First-principles data

crystal & theory & remark & result & measured \\
\hline
cubic GaP (100)/TiO$_{2}$ (112) (I4$_{1}$/amd) interface & r2SCAN+rVV10 & - & work of interfacial separation 1.43 J m⁻²; shortest interatomic distance across the interface 1.94 angstrom; interface dipole potential 0.52 eV & - \\
cubic TaC (100)/cubic SrHg (100) interface & r2SCAN+rVV10 & - & work of interfacial separation 1.21 J m⁻²; shortest interatomic distance across the interface 2.78 angstrom; contact potential difference 0.56 eV & - \\
rhombohedral InGaZnO$_{4}$ (11$\bar{2}$0)/trigonal CaMg$_{2}$As$_{2}$ (0001) interface & r2SCAN+rVV10 & - & work of interfacial separation 1.78 J m⁻²; shortest interatomic distance across the interface 1.96 angstrom; interface dipole potential 0.86 eV & - \\
trigonal TiSe$_{2}$ (0001)/tetragonal CoPt (101) interface & r2SCAN+rVV10 & - & work of interfacial separation 1.21 J m⁻²; shortest interatomic distance across the interface 2.47 angstrom; contact potential difference 0.32 eV & - \\
rhombohedral BaTiO$_{3}$ (11$\bar{2}$0)/rhombohedral Cs$_{2}$O (0001) interface & r2SCAN+rVV10 & - & work of interfacial separation 0.33 J m⁻²; shortest interatomic distance across the interface 2.98 angstrom; interface dipole potential 1.63 eV & - \\
hexagonal InGaO$_{3}$ (11$\bar{2}$0)/orthorhombic Zn$_{2}$SnO$_{4}$ (001) [spinel (100)] interface & r2SCAN+rVV10 & - & work of interfacial separation 1.86 J m⁻²; shortest interatomic distance across the interface 2.01 angstrom; interface dipole potential -0.33 eV & - \\
rhombohedral Al$_{4}$C$_{3}$ (0001)/cubic MgRh$_{2}$O$_{4}$ (111) interface & r2SCAN+rVV10 & - & work of interfacial separation 2.93 J m⁻²; shortest interatomic distance across the interface 1.83 angstrom; interface dipole potential 1.41 eV & - \\
Sn (100)/TiSi-terminated Ti$_{5}$Si$_{3}$ (10$\bar{1}$1) interface & r2SCAN+rVV10 & - & work of separation (WoS) 2.16 J m⁻²; interfacial work of adhesion (bounded above by 2γ of the metal) 1.19 J m⁻²; contact angle 0 °; interfacial spacing d 1.47 angstrom & - \\
hexagonal NbSi$_{2}$ (10$\bar{1}$0)/cubic InSb (110) interface & r2SCAN+rVV10 & this method failed a lab check: work of separation & work of interfacial separation 1.60 J m⁻² & - \\
trigonal Ta$_{2}$C (01$\bar{1}$1)/orthorhombic As$_{2}$SO$_{6}$ (001) interface & r2SCAN+rVV10 & this method failed a lab check: work of separation & work of interfacial separation 1.31 J m⁻² & - \\
cubic BeTe (110)/cubic SrTiO$_{3}$ (110) interface & r2SCAN+rVV10 & - & work of interfacial separation 1.50 J m⁻²; shortest interatomic distance across the interface 1.56 angstrom; interface dipole potential 1.44 eV & - \\
orthorhombic Ca$_{3}$SiO (100)/orthorhombic PbCl$_{2}$ (100) interface & r2SCAN+rVV10 & - & work of interfacial separation 1.23 J m⁻²; shortest interatomic distance across the interface 2.68 angstrom; interface dipole potential -2.32 eV & - \\
P-6m2 WC(10-10) on I-4 Cu2ZnGeTe4(001) & r2SCAN+rVV10 & this method failed a lab check: work of separation & work of interfacial separation 1.25 J m⁻² & - \\
orthorhombic Ir$_{2}$Si (001)/cubic LaPt$_{2}$ (110) interface & r2SCAN+rVV10 & - & work of interfacial separation 3.60 J m⁻²; shortest interatomic distance across the interface 2.51 angstrom; contact potential difference 1.67 eV & - \\
Sb (0001)/TiN (110) interface & r2SCAN+rVV10 & - & work of separation (WoS) 1.29 J m⁻²; interfacial work of adhesion (bounded above by 2γ of the metal) 0.60 J m⁻²; contact angle 0 °; interfacial spacing d 2.51 angstrom & - \\
Os (0001)/NiSi (210) interface & r2SCAN+rVV10 & this method failed its lab check & work of separation (WoS) 4.18 J m⁻²; interfacial work of adhesion (bounded above by 2γ of the metal) 4.18 J m⁻²; contact angle 81 ° & - \\
orthorhombic SrGd$_{2}$O$_{4}$ (001)/rhombohedral InSe (0001) interface & r2SCAN+rVV10 & - & work of interfacial separation 0.38 J m⁻²; shortest interatomic distance across the interface 2.96 angstrom; interface dipole potential -0.22 eV & - \\
P-3m1 CaZn2As2(0001) on R-3m CdCN2(01-12) & r2SCAN+rVV10 & - & work of interfacial separation 0.79 J m⁻²; shortest interatomic distance across the interface 2.10 angstrom; interface dipole potential 0.83 eV & - \\
cubic ZrC (100)/tetragonal Mo$_{2}$N (001) interface & r2SCAN+rVV10 & - & work of interfacial separation 2.48 J m⁻²; shortest interatomic distance across the interface 2.07 angstrom; contact potential difference 0.40 eV & - \\
tetragonal TaP (101)/TiO$_{2}$ (101) (I4$_{1}$/amd) interface & r2SCAN+rVV10 & this method failed a lab check: work of separation & work of interfacial separation 1.06 J m⁻² & - \\
orthorhombic W$_{2}$C (010)/orthorhombic BaCO$_{3}$ (100) interface & r2SCAN+rVV10 & this method failed a lab check: work of separation & work of interfacial separation 1.42 J m⁻² & - \\
Immm RbO(011) on Pnma K2SO4(100) & r2SCAN+rVV10 & - & work of interfacial separation 0.27 J m⁻²; shortest interatomic distance across the interface 2.45 angstrom; interface dipole potential 0.11 eV & - \\
P-6m2 TaN(10-11) on R-3m Bi4Se3(0001) & r2SCAN+rVV10 & - & work of interfacial separation 2.91 J m⁻²; shortest interatomic distance across the interface 2.57 angstrom; contact potential difference -0.28 eV & - \\
trigonal Ta$_{2}$N (0001)/tetragonal ThSiO$_{4}$ (110) interface & r2SCAN+rVV10 & this method failed a lab check: work of separation & work of interfacial separation 2.07 J m⁻² & - \\
Ag(001) on CoSi2(111) (fluorite structure) & r2SCAN+rVV10 & - & work of separation (WoS) 2.35 J m⁻²; interfacial work of adhesion (bounded above by 2γ of the metal) 2.35 J m⁻²; contact angle 36 °; interfacial spacing d 2.02 angstrom & - \\
Zr (0001)/B-terminated Ta$_{2}$B (001) interface & r2SCAN+rVV10 & - & work of separation (WoS) 4.55 J m⁻²; interfacial work of adhesion (bounded above by 2γ of the metal) 3.90 J m⁻²; contact angle 0 °; interfacial spacing d 1.51 angstrom & - \\
tetragonal NbIr (101)/rhombohedral NaBiO$_{3}$ (0001) interface & r2SCAN+rVV10 & this method failed a lab check: work of separation & work of interfacial separation 4.97 J m⁻² & - \\
orthorhombic Sb$_{2}$S$_{3}$ (100)/cubic Ge (110) interface & r2SCAN+rVV10 & - & work of interfacial separation 0.79 J m⁻²; shortest interatomic distance across the interface 2.27 angstrom; interface dipole potential -0.33 eV & - \\
Fe (110)/layered boron nitride-type BN (0001) interface & r2SCAN+rVV10 & this method failed its lab check & work of separation (WoS) 0.30 J m⁻²; interfacial work of adhesion (bounded above by 2γ of the metal) 0.30 J m⁻²; contact angle 153 ° & Fe on BN (cubic): work of adhesion 0.812 J/m² (polycrystal, liquid metal, high pressure high temperature contact, from solidified droplets, wetting angle) \\
tetragonal Bi$_{2}$O$_{2}$Se (101)/tetragonal Ba$_{2}$PbO$_{4}$ (001) interface & r2SCAN+rVV10 & - & work of interfacial separation 0.75 J m⁻²; shortest interatomic distance across the interface 2.29 angstrom; interface dipole potential 1.50 eV & - \\
trigonal PtSe$_{2}$ (0001)/cubic BaF$_{2}$ (111) interface & r2SCAN+rVV10 & this method failed a lab check: work of separation & work of interfacial separation 0.25 J m⁻² & - \\
Fm-3m NiSi2(110) on I-4 Ni3P(110) & r2SCAN+rVV10 & - & work of interfacial separation 2.51 J m⁻²; shortest interatomic distance across the interface 2.17 angstrom; contact potential difference -0.18 eV & - \\